* LiBeP in P6$_{3}$mc, #186: at 0 K, PBEsol largest clamped electro-optic coefficient 1.27 pm/V, maximum clamped electro-optic figure of merit n³r 42.9 pm/V, maximum ratio of clamped n³r to the dielectric constant in the field direction 2.60 pm/V
* YCr$_{2}$Ga in Fm$\bar{3}$m, #225: r2SCAN+rVV10, averaged at 300 K direction-averaged hole mass 0.78 mₑ